Calculated properties

Within r²SCAN+SOC, the (1 0 0) face of copper tin telluride (Cu2SnTe3) (space group #44) (film 6.5 angstroms in thickness) is found to have a D(E) averaged from about 0.2 eV below to about 0.2 eV above EF of 0.334 states/eV per atom. Within DFT (PBEsol), the (0 1 0) face of Fe-Co-Pt-Ni compound Fe4Co3PtNi2 (space group #38) (film 5.4 angstroms in thickness) (remark: doubtful) is found to have a D(E) averaged from about 0.2 eV below to about 0.2 eV above EF of 1.156 states/eV per atom and a spin polarisation near the Fermi level of -69.00 %. Within optB86b-vdW, vanadium phosphide (VP4) (space group #12) is found to have a D(E) averaged from about 0.2 eV below to about 0.2 eV above EF of 0.406 states/eV per atom. The (0 0 1) face of strontium rhodium arsenide (SrRh2As2) (space group #14) (film 4.2 angstroms in thickness) was studied in DFT (r2SCAN), where its D(E) averaged from about 0.2 eV below to about 0.2 eV above EF equals 0.994 states/eV per atom.